{"compound": "clean TiN(100)", "system": "reaction Mo(cht)(CO)3 → C10H7MoO3* + H* (by C-H scission, on the surface's metal atoms; Mo(cht)(CO)3 = tricarbonyl(cycloheptatriene)molybdenum) at a full inhibitor layer of bis(dimethylamino)dimethylsilane (bound by SiMe2(NMe2)2 → SiC4H12N* + C2H6N*; 1.1 per nm²), less one molecule per cell,, in-plane cell area 1.78 nm²", "method": "optB88-vdW//r2SCAN+rVV10", "remark": "not checked against measurements", "apparent barrier (transition state vs. separated reactants) [eV]": -0.55, "reaction barrier from the adsorbed state [eV]": 1.37, "ΔE_TS, inhibited minus uninhibited surface, each at its best site [eV]": -0.10, "ΔE_rxn (separated reactants → adsorbed products) [eV]": -0.98}
{"compound": "clean tungsten (110) surface", "system": "reaction HfCp(NMe2)3 → C11H22HfN3* + H* (by C-H scission; HfCp(NMe2)3 = (cyclopentadienyl)tris(dimethylamido)hafnium) at a full inhibitor layer of 1-octanethiol (bound by OctSH → C8H17S* + ½ H2; 6.1 per nm²), less one molecule per cell,, in-plane cell area 1.48 nm²", "method": "optB88-vdW//r2SCAN+rVV10", "remark": "not checked against measurements; from a constrained structure, not a true saddle", "apparent barrier (transition state vs. separated reactants) [eV]": 4.35, "reaction barrier from the adsorbed state [eV]": 5.16, "ΔE_TS, inhibited minus uninhibited surface, each at its best site [eV]": 6.87}
{"compound": "clean ruthenium (0001) surface", "system": "reaction HfCp(NMe2)3 → C11H22HfN3* + H* (by C-H scission; HfCp(NMe2)3 = (cyclopentadienyl)tris(dimethylamido)hafnium) at a full inhibitor layer of 1-octanethiol (bound by OctSH → C8H17S* + ½ H2; 5.7 per nm²), in-plane cell area 1.57 nm²", "method": "r2SCAN+rVV10", "remark": "not checked against measurements; from a constrained structure, not a true saddle; the inhibitors move aside, over an unknown barrier", "apparent barrier (transition state vs. separated reactants) [eV]": 6.95, "reaction barrier from the adsorbed state [eV]": 7.48, "ΔE_TS, inhibited minus uninhibited surface, each at its best site [eV]": 10.00}
{"compound": "clean copper (110) surface", "system": "reaction MoCl5 → MoCl4* + Cl* at a full inhibitor layer of butanethiol (bound by BuSH → C4H9S* + ½ H2; 5.6 per nm²), less one molecule per cell,, in-plane cell area 1.08 nm²", "method": "optB88-vdW//r2SCAN+rVV10", "remark": "not checked against measurements; the inhibitors move aside, over an unknown barrier; the top may be a constrained point on the way into the layer", "apparent barrier (transition state vs. separated reactants) [eV]": -1.18, "ΔE_TS, inhibited minus uninhibited surface, each at its best site [eV]": 2.46}
{"compound": "amorphous HfO2 with 6.7 OH per nm²", "system": "reaction Hf(NMe2)4 → HfC8H24N4(H)* (in which the surface's O-H bond parts, with what it took from the surface in brackets; Hf(NMe2)4 = tetrakis(dimethylamido)hafnium) at a full inhibitor layer of butyl(dimethylamino)dimethylsilane (bound by SiMe2(nBu)(NMe2) + H* → SiC6H15* + C2H7N; 2.5 per nm²), less one molecule per cell,, 1.19 nm² cell", "method": "ωB97M-V//r2SCAN+rVV10", "remark": "not checked against measurements; one patch of a glass that a learned potential made", "apparent barrier (transition state vs. separated reactants) [eV]": -0.63, "reaction barrier from the adsorbed state [eV]": 0.22, "ΔE_rxn (separated reactants → adsorbed products) [eV]": -1.87}
{"compound": "amorphous SiO2 with 4.1 OH per nm²", "system": "reaction [C7H5O2]* + MoO2Cl2 → Cl* + [C7H5O2]MoO2Cl at a full inhibitor layer of benzoic acid (bound by PhCOOH + OH* → C7H5O2* + H2O; 3.4 per nm²), 1.45 nm² cell", "method": "r2SCAN+rVV10", "remark": "not checked against measurements; a higher saddle may lie on the way; from a constrained structure, not a true saddle; one patch of a glass that a learned potential made; the slab has a lower form", "apparent barrier (transition state vs. separated reactants) [eV]": 0.91, "reaction barrier from the adsorbed state [eV]": 1.39}